Formula, Space group, Method, Remark, Energy of formation [eV per atom]
rhombohedral HfTa3O6, R-3, OFR2, doubtful: it includes the strain energy of another functional's geometry, -2.76
monoclinic ScBr2I, C2/m, r2SCAN+D3(BJ), -, -2.02
trigonal Pb3Zn3S4Te2, P3m1, BEEF-vdW, -, -0.48
monoclinic La3In2Ge4, C2/m, HSE06 hybrid DFT, doubtful: it includes the strain energy of another functional's geometry, -0.68
monoclinic Hf2IrAl5, C2/m, PET-OMat-S (machine-learned potential), -, -0.36
Zr2Ta2NbNi, C2/m, BLYP, doubtful: it includes the strain energy of another functional's geometry, -0.09
tetragonal CoPt4Fe3, I4/mmm, rev-vdW-DF2, not the ground state; doubtful: it includes the strain energy of another functional's geometry, -0.07
orthorhombic LaInOSe2, Aem2, r2SCAN meta-GGA, -, -2.07
YGeNO2, I212121, r2SCAN meta-GGA, -, -2.05
monoclinic Pt2IrNiSi4, Pm, MACE-MPA-0 (machine-learned potential), -, -0.66
monoclinic BaSrP2O6, Cm, r2SCAN meta-GGA, -, -2.61
triclinic C18H16Cl2N4O2Se2, P-1, r2SCAN+rVV10, -, -0.16